Calculated properties

1. TaNbC2 (R-3m), +3% biaxial strain in the (0001) plane, other dimensions held: DFT (PBE) DOS near EF (about ±0.2 eV) 0.370 states/eV per atom, Fermi-surface average of vF 6.882 10⁵ m/s, energy relative to the unstrained structure 43.66 meV per atom, mean in-plane stress σ∥ (positive = tensile) 19.35 GPa
2. Ga5AlPAs5 (P3m1, #156): DFT (PBE) elastic constant C13 25.57 GPa, elastic constant C33 145.6 GPa, elastic constant C44 33.91 GPa
3. TiVC2 (R-3m, #166), (11-20) in-plane biaxial strain of -1%: PET-OMAD-S (machine-learned potential) energy relative to the unstrained structure 3.076 meV per atom, mean in-plane stress σ∥ (positive = tensile) -5.426 GPa
4. Ge3Si3N8 (Pm, #6), (100) in-plane biaxial strain of +2%: optB88-vdW theoretical direct band gap 2.826 eV
5. TiSiC2 (P63mc, #186), strained +3.38% in shear between [1-100] and [0001]: DFT (PBE) mean NN distance 1.922 angstrom, min. C–1NN distance 1.885 angstrom, maximum first-shell bond length around carbon 2.122 angstrom
6. Rb2LiRhF6 (P-3m1): PET-MAD-S 1.6 (machine-learned potential) bulk modulus K 30 GPa
7. WMoCo6 (P4/mmm): SevenNet-0 (machine-learned potential) elastic constant C44 106.6 GPa, isotropic Poisson ratio (VRH) 0.364, isotropic aggregate VP 5.872 km s⁻¹, transverse sound velocity vt of the polycrystalline aggregate 2.714 km s⁻¹, Debye temperature ΘD from the average sound velocity 401.8 K
8. CuPtMn2 (F-43m): MACE-MPA-0 (machine-learned potential) (remark: not the ground state; without LO-TO splitting) highest phonon wavenumber at q = 0 (without LO–TO splitting) 204 cm⁻¹